tetragonal Fe2MnGa (P4/mmm), double counting: fixed, kelvin: 600 by PBEsol+DMFT at 600 K with a fixed double counting => DMFT magnetic-ion character of the band-edge states (lesser of the two edge values, 0 if there is no gap or a broad band defines it) 0.0 %